Q: What does r2SCAN+D3(BJ) give for substitutional Br on the Cl site (BrCl) in Hg3As2Cl2 (P-1) (substituted fraction x = 1/10)?
A: The a is 4.391 Å, the length of lattice vector b is 5.972 Å, the c-axis length is 8.364 Å, the mean nearest-neighbor distance d_NN of the dopant site is 2.547 Å and the volume change per atom is 0.598 %.

Q: What does r2SCAN+D3(BJ) give for Ga6In2Se7S (P3m1)?
A: The a is 3.793 Å and the c-axis length is 32.59 Å.

Q: What does DFT-r2SCAN give for zirconium nickel carbide (Zr4NiC3) (P63/mmc)?
A: The a is 3.341 Å and the c-axis length is 23.50 Å.

Q: What does DFT-r2SCAN give for substitutional P on the Te site (PTe) (site 2 of 2) in ZnCd5S4Te2 (P3m1) (substituted fraction x = 1/8)?
A: The a is 4.220 Å, the c-axis length is 21.00 Å, the average distance from the impurity site to the 4 nearest atoms is 2.488 Å and the volume change per atom is -1.655 %.

Task: estimate the DFT-r2SCAN result for In5Cu10B5As2S18 (P1) (pair in the close arrangement).
Answer: a 9.759 Å, length of lattice vector b 9.785 Å, c-axis length 9.813 Å and closest separation of the As atom pair 3.190 Å

Q: What does DFT-r2SCAN give for substitutional Li on the Zn site (LiZn) in intermetallic FeZn2Al6 (P31m) (substituted fraction x = 1/12)?
A: The a is 7.104 Å, the c-axis length is 3.004 Å, the average distance from the impurity site to the 11 nearest atoms is 2.741 Å and the volume change per atom is -0.030 %.

Task: estimate the DFT-r2SCAN result for substitutional Ir on the Co site (IrCo) in intermetallic Ta2Co (I4/mcm) (substituted fraction x = 1/8).
Answer: a 6.116 Å, c-axis length 4.992 Å, average distance from the impurity site to the 10 nearest atoms 2.645 Å and volume change per atom 1.756 %

Task: estimate the DFT-r2SCAN result for Cu2GeSSe2 (Cm).
Answer: a 6.682 Å, length of lattice vector b 11.57 Å and c-axis length 3.920 Å

Task: estimate the DFT-r2SCAN result for intermetallic InSnBi (F-43m).
Answer: a 7.397 Å, calculated density 7.261 g/cm^3, nearest-neighbor distance averaged over all atoms 3.203 Å and average distance from Bi to its 4 nearest neighbors 3.203 Å

Q: What does DFT-HSE06 give for Fe substituting for Mg in MgAuF5 (P-1) (1 in 4)?
A: The a is 3.829 Å, the length of lattice vector b is 5.177 Å, the c-axis length is 5.467 Å, the average distance from the impurity site to the 6 nearest atoms is 1.944 Å and the volume change per atom is 0.836 %.

Task: estimate the DFT-r2SCAN result for substitutional Au on the Sn site (AuSn) in cadmium tin oxide (Cd2SnO4) (Pbam) (substituted fraction x = 1/4).
Answer: a 5.606 Å, length of lattice vector b 9.853 Å, c-axis length 3.216 Å, average distance from the impurity site to the 6 nearest atoms 2.106 Å and volume change per atom 0.037 %

Q: What does DFT-r2SCAN give for calcium magnesium germanide (Ca3Mg4Ge4) (C2/m)?
A: The a is 8.600 Å, the length of lattice vector b is 14.95 Å and the c-axis length is 4.480 Å.

Q: What does DFT-r2SCAN give for rubidium gallium chromium oxide (RbGaCr2O8) (C2/m)?
A: The a is 8.587 Å, the length of lattice vector b is 5.442 Å and the c-axis length is 8.037 Å.

Q: What does DFT-r2SCAN give for Cu substituting for Ge (site 2 of 2) in Co2GeSi (R3) (1 in 8) (remark: doubtful)?
A: The a is 6.308 Å, the c-axis length is 15.74 Å, the average distance from the impurity site to the 13 nearest atoms is 2.595 Å and the volume change per atom is 0.530 %.

Task: estimate the DFT-r2SCAN result for substitutional Ag on the Au site (AgAu) (site 1 of 3) in intermetallic Ni3Au5 (Cmmm) (substituted fraction x = 1/20).
Answer: a 7.353 Å, length of lattice vector b 8.152 Å, c-axis length 3.997 Å, average distance from the impurity site to the 12 nearest atoms 2.801 Å and volume change per atom -0.165 %

Q: What does DFT-HSE06 give for P substituting for O (site 1 of 6) in Y4Zr3O12 (P-1) (1 in 24)?
A: The a is 6.264 Å, the length of lattice vector b is 6.486 Å, the c-axis length is 6.576 Å and the volume change per atom is 2.414 %.

Task: estimate the DFT-r2SCAN result for intermetallic RuCu3Zn4 (P4/mmm).
Answer: a 3.928 Å and c-axis length 6.581 Å

Q: What does DFT-PBEsol give for TiZrGe2O8 (Cmm2)?
A: The a is 6.399 Å, the length of lattice vector b is 6.502 Å and the c-axis length is 6.042 Å.

Q: What does DFT-PBEsol give for uranium iron arsenide (UFeAs2) (P4/nmm)?
A: The a is 3.932 Å and the c-axis length is 8.569 Å.

Q: What does DFT-r2SCAN give for intermetallic Ru3IrNiAl5 (P4mm)?
A: The a is 2.978 Å and the c-axis length is 14.66 Å.

Q: What does DFT-r2SCAN give for Y3Ir2Pd (C2/m)?
A: The a is 4.919 Å, the length of lattice vector b is 14.75 Å and the c-axis length is 3.367 Å.

Task: estimate the DFT-r2SCAN result for substitutional Cl on the S site (ClS) (next to 2 Cd and 2 Mg) in Cd3Mg3S2Te4 (P1) (substituted fraction x = 1/6).
Answer: a 4.530 Å, length of lattice vector b 8.896 Å, c-axis length 9.709 Å, average distance from the impurity site to the 4 nearest atoms 2.783 Å and volume change per atom 1.200 %

Task: estimate the DFT-r2SCAN result for intermetallic ScNi8Au3 (R3m).
Answer: a 4.773 Å and c-axis length 23.25 Å

Task: estimate the DFT-r2SCAN result for Cd substituting for Pd (site 4 of 4) in Pt2Pd9Cu (P4/mmm) (5.56% Cd).
Answer: a 3.892 Å, c-axis length 11.76 Å, average distance from the impurity site to the 12 nearest atoms 2.775 Å and volume change per atom 0.996 %